- wurtzite GaN with 16.7% Zn and 16.7% Hf on the cation sublattice, fully relaxed Ga32Zn8Hf8N48 supercell, one special quasi-random structure: DFT (PBEsol) (remark: not checked against measurements) basal-plane static dielectric constant at fixed strain 11.40, static dielectric constant along c at fixed strain 14.26